With vdW-DF2, we obtain for OH adsorbed on the clean Mo(110) surface (molecularly adsorbed at 0.89 per nm²) a d_min(O_ads-Mo_surf) of 2.19 Å.